{"compound": "diamond cubic silicon", "system": "Ta(Si) center, charge -1, spin 1, about Td symmetry, nucleus: Si with 3 Si at 2.34 Å and 1 Ta at 2.49 Å, 2.49 Å from the atom with the most spin, mean of 4 alike", "method": "PBEsol on HSE06 geometries", "remark": "the isotropic part lacks core polarization", "²⁹Si isotropic hyperfine coupling constant [MHz]": 18.5, "axial component b of the ²⁹Si hyperfine tensor (A∥ = a + 2b) [MHz]": 0.37}